Calculated properties

When Ag9Ge2O8(NO3) (P1) is calculated with r2SCAN meta-GGA, the VB1–VB2 splitting is 0.06 eV.